DFT results

Task: estimate the PBEsol result for interstitial Cr in C in Fd-3m (neutral) (remark: its small supercell probably lowers the symmetry; from a small supercell, whose images affect the defect strongly; rough, as a distortion around the defect is nearly unstable).
Answer: on-site force constant of Cr along the softest direction 63.1 eV/Å², middle eigenvalue of the on-site force-constant matrix of Cr 65.0 eV/Å² and on-site IFC of Cr (stiffest axis) 71.4 eV/Å²